Ca2Ni3IrSn4 (P-4m2, tetragonal)
functional: DFT-r2SCAN
NN Ni–Sn separation: 2.50 angstrom
NN Ir–Sn separation: 2.60 angstrom
NN Ca–Sn separation: 3.29 angstrom